With r²SCAN, we obtain for an O atom (bonded to 1 Ga and 2 Zn; 3.55 Å from the defect) at interstitial H (charge +1; as a hydroxyl; nearest metals Ga at 2.3 Å, Zn at 2.6 Å, Zn at 2.9 Å, Zn at 3.6 Å and Zn at 3.6 Å) in InGaZnO4 (amorphous, low density, 5.53 g/cm³) (remark: not checked against measurements; a learned potential made the glass; includes a lasting rearrangement of the glass; without the cell's charged background, about 0.2 eV higher per unit of positive charge; with the core hole its sign may differ) an initial-state O 1s binding-energy shift (relative to its element's mean in the defect-free film) of -0.43 eV and an initial-state O 1s binding-energy shift (relative to the same atom without the defect) of 0.03 eV.